[r2SCAN+rVV10 with HSE06 band edges] cubic SrMg(111) contact on trigonal TiS₂(0001) (remark: this method failed a lab check: a barrier's change between two metals on one substrate): electron barrier = 0.238 eV, hole barrier = 0.377 eV
[r2SCAN+rVV10 with HSE06 band edges] Fm-3m AcH2(110) on I-42d CuAlSe2(101) (remark: this method failed a lab check: a barrier's change between two metals on one substrate): electron barrier = 0.599 eV, hole barrier = 1.71 eV
[r2SCAN+rVV10 with HSE06 band edges] cubic HfIr₃(110) contact on tetragonal Bi₂MgO₆(110) (remark: this method failed a lab check: a barrier's change between two metals on one substrate): electron barrier = -1.22 eV, hole barrier = 2.29 eV
[r2SCAN+rVV10 with HSE06 band edges] monolayer MoSe2 on Y(0001) (remark: this method failed a lab check: a barrier's change between two contacts, against spectra): electron barrier = 0.715 eV, hole barrier = 1.09 eV